Simulation summary

At the r2SCAN with semicore states level, a Zn atom (bonded to 4 O at 1.90 to 2.07 Å) in amorphous In-Ga-Zn-O (In:Ga:Zn = 1:3:2) (melt-quench model no. 4, without defects) (remark: such values missed their lab check; a learned potential made the glass) shows a quadrupole coupling C_Q of ⁶⁷Zn of 18.3 MHz.